GSAG (Gd3Sc2Al3O12): theory against experiment

Bulk modulus. Calculations give 169 GPa with r²SCAN and 174 GPa with r2SCAN+rVV10. In the lab it is 191.6 GPa (garnet).

Density. Calculations give 5.82 g/cm³ with r2SCAN+rVV10 and 5.78 g/cm³ with r²SCAN. Experiment gives 5.822 g/cm³ (single crystal).